Calculated properties

When the etch step (*Ge)SiCl3 → *GeCl + SiCl2(g) (SiCl2 leaving; once the site has reacted with 2 HCl) on Si₀.₅Ge₀.₅(100)-2×1 with one Cl saturating the dangling bond of each dimer atom (Si site with initial bond lengths Si–Cl 2.03, 2.03, 2.04 Å and Si–Ge 2.43 Å, 2.03 and 2.43 Å bonds cleaved, 1.22 nm² cell) is calculated with r2SCAN+rVV10 (remark: includes the strain of a crowded layer; one random arrangement of the alloy), the zero-point correction to the activation barrier is -0.05 eV.
We ran LAK on r2SCAN geometries on an In atom (neighbours O at 2.04, 2.08, 2.11 and 2.13 Å; nearest metal Ga at 3.24 Å; 5.83 Å from the defect) at an O vacancy (charge +1; the missing O was bonded to 1 In, 1 Ga and 1 Zn; nearest metals In at 2.2 Å, Ga at 2.5 Å, Zn at 2.6 Å, Zn at 2.7 Å and In at 3.4 Å) in amorphous In-Ga-Zn oxide (In:Ga:Zn = 3:2:1) (remark: not checked against measurements; a learned potential made the glass; it may ionize in a larger cell; the isotropic part lacks core polarization; this form is never the stable one in HSE06) and found that its isotropic hyperfine interaction with the indium-115 nucleus is 177 MHz, its principal value of A(¹¹⁵In) with the smallest magnitude is 176 MHz, its second-strongest principal hyperfine coupling to the indium-115 nucleus is 177 MHz and its ¹¹⁵In hyperfine coupling tensor principal component (largest in magnitude) is 179 MHz.
When a C atom (bonded to 2 C and O) of intact adsorbed acetylacetone (enol) on Si(100)-p(2×2) (clean, buckled dimers) (adsorbed at an areal density of 0.85/nm²) is calculated with r2SCAN ΔSCF on r2SCAN+rVV10 geometries (remark: not checked against measurements; at best metastable, as a reacted form is lower; less sure, as electrons probably drifted into a level that the hole pulls down), the C 1s core-electron binding energy shift (ΔCEBE) relative to C attached to O and 2 C in gas-phase 2,4-pentanedione, with bond lengths to heavy atoms of 1.25, 1.43 and 1.50 Å is -1.84 eV and the final-state (screening) part of the C 1s shift (relative to C bonded to O and 2 C in gaseous Hacac, 1.25, 1.43 and 1.50 Å from its heavy neighbours) is -2.05 eV.
We ran r2SCAN-D4//ωB97X-D3(BJ) on the gas-phase dissociative ionization e⁻ + GeMe3(OSiMe3) → GeMe3⁺ + OSiMe3 + 2 e⁻ (remark: not checked against measurements) and found that its Eth (thermochemical, 0 K) is 10.90 eV.
We ran rev-vdW-DF2 on the reaction MoH2Cp2* → MoHCp2* + H* on Mo(110) precovered with 4.6 H per nm² (slab area 1.75 × 10⁻¹⁴ cm² per cell) (remark: this method missed its lab check on clean surfaces' barriers; the clean surface's value is doubtful) and found that its coverage-induced shift of the transition-state energy from its clean-surface value, both relative to the gas phase is 0.03 eV.
We ran r2SCAN with semicore states on a Ga atom (bonded to 4 O at 1.80 to 1.89 Å) (the higher in coupling of 2 such) in amorphous In-Ga-Zn oxide (In:Ga:Zn = 1:3:6) (defect-free, quenched sample 2) (remark: such values missed their lab check; a learned potential made the glass) and found that its ⁷¹Ga quadrupolar coupling constant C_Q is 25.0 MHz.
When an In atom (bonded to 5 O; 3.96 Å from the defect) at interstitial H (charge -1; as a hydroxyl; nearest metals In at 2.7 Å, In at 2.8 Å, In at 2.8 Å, Ga at 2.9 Å and Zn at 3.3 Å) in a-InGaZnO (In:Ga:Zn = 3:1:2) is calculated with LAK on r2SCAN geometries (remark: such values missed their lab check, which had only other elements; a learned potential made the glass; it may ionize in a larger cell; metals trap two of the electrons, and in HSE06 such forms are almost never as stable as charge +1), the ¹¹⁵In nuclear quadrupole coupling constant (C_Q) is 263 MHz.
When MoCl5 adsorbed on a full inhibitor layer of butanoic acid (bound by nPrCOOH + OH* → C4H7O2* + H2O; 3.4 per nm²), less one molecule per cell, on amorphous SiO2 with 4.1 OH per nm² (1.45 nm² cell) is calculated with r2SCAN+rVV10 (remark: not checked against measurements; one patch of a glass that a learned potential made; the slab has a lower form), the E_ads of the molecule (negative = bound) is -1.18 eV.